a-InGaZnO4 (cooling rate 3 K/ps), O atom (bonded to 1 In, 1 Ga and 1 Zn; 3.51 Å from the defect) at interstitial H (charge -1; as H on metal; nearest metals Zn at 1.6 Å, Zn at 1.8 Å, Ga at 3.0 Å, Zn at 3.4 Å and Zn at 3.4 Å) by LAK on r2SCAN geometries (remark: such values missed their lab check; a learned potential made the glass; usually not the lowest form at this charge; includes a lasting rearrangement of the glass) -> ¹⁷O C_Q 3.31 MHz